Formula & Symmetry & System & Method & a-axis lattice constant [Å] & Cell parameter along the b axis [Å] & c-axis length [Å] & Average distance from the dopant site to its 3 nearest neighbors [Å] & Volume change per atom [%] \\
\hline
Ga8Te3Se4S & P1 & Bi_Se (site 3 of 4), on 1 of 8 sublattice sites & rVV10 & 3.977 & 6.838 & 16.88 & 2.776 & 1.051 \\